Calculated properties

Ba6AgP (P-31c, #163) was studied in DFT-r2SCAN, where its ηQ(P) equals 0.00.
Mg10Ag3Au3 (P-62m, #189) was studied in DFT-r2SCAN, where its ηQ(Ag) equals 0.19, its EFG tensor eigenvalue Vzz for Au equals -6.01 ×10²¹ V/m², its ηQ(Au) equals 0.22, its magnitude of CQ(Au) equals 79.5 MHz and its highest ν_NQR(Au) equals 40.0 MHz.
Within DFT-r2SCAN, Ni4Rh2Pt3 (C2/m, #12) is found to have a ηQ(Rh) of 0.61.
RhPt6Au (C2/m, #12) was studied in DFT-r2SCAN, where its ηQ(Rh) equals 0.03, its EFG tensor eigenvalue Vzz for Au equals 0.83 ×10²¹ V/m², its ηQ(Au) equals 0.73, its magnitude of CQ(Au) equals 11.0 MHz and its highest ν_NQR(Au) equals 5.96 MHz.
SrLaAu2Ge2 (Imm2, #44) was studied in DFT-r2SCAN, where its ηQ(Ge) equals 0.39.
CaCu3Ir4O12 (Im-3) was studied in DFT-r2SCAN, where its ηQ(Ir) equals 0.00, its magnitude of CQ(Ir) equals 177 MHz and its highest ν_NQR(Ir) equals 88.5 MHz.
ZrRh2Pt8 (C2/m) was studied in DFT-r2SCAN, where its ηQ(Rh) equals 0.86.
Within DFT-r2SCAN, HfZrAuZn (Amm2, #38) is found to have a ηQ(Hf) of 0.55 and a highest ν_NQR(Hf) of 184 MHz.
Au2SnBi (Pm, #6) was studied in DFT-r2SCAN, where its ηQ(Bi) equals 0.50.
Ca2FeIr3Ge4 (P-4m2, #115) was studied in DFT-r2SCAN, where its ηQ(Fe) equals 0.53.
Within DFT-r2SCAN, LaYPdAu (Amm2) is found to have a ηQ(La) of 0.22.
Nb3Rh2Ir3 (Immm, #71) was studied in DFT-r2SCAN, where its ηQ(Rh) equals 0.31.
Within DFT-r2SCAN, MnIr3 (Pmm2, #25) is found to have a ηQ(Mn) of 0.13.
Ni3Pd2Pt6 (P-1) was studied in DFT-r2SCAN, where its ηQ(Pd) equals 0.47.
SrSb2 (P2_1/m, #11) was studied in r²SCAN+rVV10, where its ηQ(Sr) equals 0.14.
Within DFT-r2SCAN, Ti3NiPt2GaAl2 (Amm2) is found to have a ηQ(Ni) of 0.25, an EFG tensor eigenvalue Vzz for Pt of 25.7 ×10²¹ V/m² and a ηQ(Pt) of 0.25.
Within DFT-r2SCAN, CoPd5Pt6 (Immm, #71) is found to have a ηQ(Co) of 0.09.
Within DFT-r2SCAN, Mo2Ni3Pt4 (C2/m) is found to have a ηQ(Mo) of 0.90.
NaLiHg2Cl6 (R-3, #148) was studied in r²SCAN+rVV10, where its ηQ(Hg) equals 0.00, its magnitude of CQ(Hg) equals 485 MHz and its highest ν_NQR(Hg) equals 243 MHz.
HfOsAs (P-62m) was studied in DFT-r2SCAN, where its ηQ(Hf) equals 0.56, its EFG tensor eigenvalue Vzz for Os equals 2.41 ×10²¹ V/m² and its ηQ(Os) equals 0.76.
VCoNiIr (Pmmm) was studied in DFT-r2SCAN, where its ηQ(Co) equals 0.50.
HfPtGa (P-62m) was studied in DFT-r2SCAN, where its ηQ(Hf) equals 0.82.
Within DFT-r2SCAN, YIrC2 (Amm2, #38) is found to have a ηQ(Y) of 0.25, an EFG tensor eigenvalue Vzz for Ir of 58.1 ×10²¹ V/m², a ηQ(Ir) of 0.18, a magnitude of CQ(Ir) of 1146 MHz and a highest ν_NQR(Ir) of 576 MHz.
Within DFT-r2SCAN, Y3RhPt2InGe2 (Amm2, #38) is found to have a ηQ(Rh) of 0.12, an EFG tensor eigenvalue Vzz for Pt of 43.9 ×10²¹ V/m² and a ηQ(Pt) of 0.15.
Within DFT-r2SCAN, Ta2Rh2Pt (C2/m, #12) is found to have a ηQ(Ta) of 0.67.
Within DFT-r2SCAN, Ba5AgIn2 (I4/mcm, #140) is found to have a ηQ(Ag) of 0.00.
Ce3NiPt2InSn2 (Amm2) was studied in DFT-r2SCAN, where its ηQ(In) equals 0.21.
Within DFT-r2SCAN, the 193Ir Mössbauer spectrum of MnRuIrSi (F-43m) is found to have a ηQ(Ir) of 0.00.